crystal, symmetry, case, theory, remark, result
"Cl adsorbed on clean Mo(100), coverage 7.6 nm⁻²", -, "removal of one surface atom as MoCl5(g), periodic surface cell, 0.79 nm² in area", RPBE//r2SCAN+rVV10, not checked against measurements; an upper bound; r2SCAN+rVV10's magnetism here may be an artefact, "E_removal (easiest site found, any ligands from the surface) 7.95 eV"
gas-phase ion-pair formation e⁻ + HNsBu2 → CH3CH2CH(CH3)NHC(CH3)CH2CH3⁺ + H⁻ + e⁻, -, parent molecule: di-sec-butylamine, ωB97M-V//ωB97X-D3(BJ), not checked against measurements, thermodynamic threshold energy at 0 K 7.65 eV
isolated neutral Kr–Ba atom pair, -, "state: lowest found, energy reference: free atoms", scalar-relativistic CCSD(T), not checked against measurements, energy relative to the separated atoms at R = 1.5 Å 50.51 eV; energy relative to the separated atoms at R = 1.6 Å 36.49 eV; energy relative to the separated atoms at R = 1.8 Å 19.37 eV; energy relative to the separated atoms at R = 2 Å 10.36 eV; energy relative to the separated atoms at R = 2.2 Å 5.509 eV; energy relative to the separated atoms at R = 2.4 Å 2.908 eV
decomposition of adsorbed SiI3OCH(CH2N(CH3)2)(CH3) to adsorbed dmap and SiI3 on silicon-terminated NiSi2(111), -, dmap: 1-dimethylamino-2-propoxide, rev-vdW-DF2, not checked against measurements, ΔEr (each adsorbed species calculated separately) -1.04 eV
amorphous Ga2O3, -, "Ga atom (bonded to 6 O; to 5 O without the defect; 2.40 Å from the defect) at interstitial H (charge -1; as a hydroxyl; nearest metals Ga at 2.4 Å, Ga at 2.4 Å, Ga at 2.8 Å, Ga at 3.2 Å and Ga at 3.4 Å)", HSE06 on r2SCAN geometries, "such values missed their lab check; a learned potential made the glass; metals trap two of the electrons, and in HSE06 such forms are almost never as stable as charge +1; includes a lasting rearrangement of the glass", nuclear quadrupole coupling constant C_Q of ⁷¹Ga -14.6 MHz
Cl-atom loss on electron ionization of gaseous La(SiH3)Cl2 (products: La(SiH3)Cl⁺ + Cl + 2 e⁻), -, -, r2SCAN-D4//ωB97X-D3(BJ), not checked against measurements, thermodynamic threshold energy at 0 K 11.04 eV
the reaction N2* → 2 N* on Si-terminated PtSi(011) (axes b < a < c), -, -, rev-vdW-DF2, this method missed its lab check; a structure isn't fully relaxed; the surface itself rearranges; a much lower path may exist, "Ea from the adsorbed reactant 3.21 eV; apparent activation barrier, referenced to the gas-phase reactant 3.10 eV"
the gas-phase dissociative ionization e⁻ + Si(OH)2(OMe) → Si(OH)2 + OCH3⁺ (rearranged) + 2 e⁻, -, -, ωB97M-V//ωB97X-D3(BJ), not checked against measurements, thermodynamic threshold energy at 0 K 9.80 eV
α-cristobalite SiO2(101) with 4.9 single silanols per nm², -, "band of the symmetric In-C stretch of CH3 bonded to In (one mode per cell) at the reacting site after the step O-H* + InMe3 → O-InMe2* + CH4, 1.6 nm² cell", rev-vdW-DF2, not checked against measurements; the product may have lower forms, IR intensity per cell with the field normal to the surface 3.9 km/mol
gas-phase dissociative electron attachment e⁻ + AgCl(CNMe) → AgCl + CNMe⁻ (as loosely held pieces), -, CNMe: methyl isocyanide, ωB97M-V//ωB97X-D3(BJ), not checked against measurements, thermodynamic threshold energy at 0 K 1.77 eV
WSi2, "I4/mmm, No. 139", "oxygen atoms inserted at random interstitial positions, concentration of 3.2 per 100 host sites", PBEsol, -, N(EF) 0.10 states/(eV atom)
inward H diffusion at Rh(111), -, "H coverage 1.8 atoms/nm², from the most stable surface site to the most stable subsurface site up to 2.15 Å deep, tunneling neglected", r2SCAN+rVV10 + harmonic transition-state theory on rescaled rev-vdW-DF2 geometries and vibrations, the slab may have a lower magnetic state, log₁₀ rate constant (s⁻¹) at 200 °C 4.1; log₁₀ rate constant (s⁻¹) at 300 °C 5.7; log₁₀ rate constant (s⁻¹) at 400 °C 6.8